Simulation summary

(121)-oriented tetragonal CdBeSi2N4 surface (No. 82) | r2SCAN meta-GGA (remark: may be polar) | E_surf: 2.21 J m⁻²
Mg2AsN3 (Cmc21), (110) surface | r2SCAN meta-GGA | E_surf: 1.68 J m⁻²
Ni3CdN (Pm-3m), (310) surface, no spin | r2SCAN meta-GGA | E_surf: 1.66 J m⁻²
orthorhombic NaSrTa2O6 (sodium strontium tantalum oxide) (No. 65), (100) face | r2SCAN meta-GGA | E_surf: 1.23 J m⁻²